Simulation summary

| compound | symmetry | system | theory | remark | result |
|---|---|---|---|---|---|
| diamond cubic Si | Fd-3m | Se on Si's site next to interstitial F, in its lowest form at each charge | HSE | - | defect level E(+1/0) − Ev, hydrostatic strain with ΔV/V₀ = -1.5% 1.065 eV; defect level E(+1/0) − Ev, hydrostatic strain with ΔV/V₀ = +1.5% 1.100 eV; Fermi level above EV at which the stable charge state changes between +1 and 0, for the lowest-energy defect orientation at -1% strain under uniaxial stress along [110] 0.999 eV |
| HfSiO4 | I41/amd | La on Hf's site next to N on O's site, in its lowest form at each charge | HSE | the pair may not be bound; the supercell may bias an open shell's anisotropy; not checked against measurements | defect level E(-1/-2) − Ev, hydrostatic strain with ΔV/V₀ = -1.5% 3.105 eV; defect level E(-1/-2) − Ev, hydrostatic strain with ΔV/V₀ = +1.5% 3.031 eV; thermodynamic transition level ε(-1/-2) relative to the valence band maximum under -2% biaxial strain in the (001) plane 3.061 eV; thermodynamic transition level ε(-1/-2) relative to the valence band maximum under +2% biaxial strain in the (001) plane 3.056 eV; Fermi level above EV at which the stable charge state changes between -1 and -2, for the lowest-energy defect orientation at -1% strain under uniaxial stress along [100] 3.078 eV; Fermi level above EV at which the stable charge state changes between -1 and -2, for the lowest-energy defect orientation at +1% strain under uniaxial stress along [100] 3.079 eV |
| zinc-blende InP | F-43m | S on P's site next to a vacancy of In, in its lowest form at each charge | HSE | - | defect level E(-1/-2) − Ev, hydrostatic strain with ΔV/V₀ = -1.5% 0.664 eV; defect level E(-1/-2) − Ev, hydrostatic strain with ΔV/V₀ = +1.5% 0.734 eV; (-1/-2) transition level above the valence band maximum under -2% biaxial (001) in-plane strain, for the lowest-energy orientation 0.613 eV; (-1/-2) transition level above the valence band maximum under +2% biaxial (001) in-plane strain, for the lowest-energy orientation 0.636 eV; Fermi level above EV at which the stable charge state changes between -1 and -2, for the lowest-energy defect orientation at -1% strain under uniaxial stress along [110] 0.657 eV; Fermi level above EV at which the stable charge state changes between -1 and -2, for the lowest-energy defect orientation at +1% strain under uniaxial stress along [110] 0.687 eV |
| beta-Ga2O3 | #12 | Zr_Ga–H_i pair, ground-state structure at each charge state q | HSE | the pair may not be bound; not checked against measurements | defect level E(+2/0) − Ev, hydrostatic strain with ΔV/V₀ = -1.5% 3.810 eV; defect level E(+2/0) − Ev, hydrostatic strain with ΔV/V₀ = +1.5% 3.801 eV; thermodynamic transition level ε(+2/0) relative to the valence band maximum under -2% biaxial strain in the (001) plane 3.871 eV; thermodynamic transition level ε(+2/0) relative to the valence band maximum under +2% biaxial strain in the (001) plane 3.652 eV; CTL (+2/0) referenced to the valence band edge at -1% strain, uniaxial loading along [100] 3.823 eV; CTL (+2/0) referenced to the valence band edge at +1% strain, uniaxial loading along [100] 3.788 eV |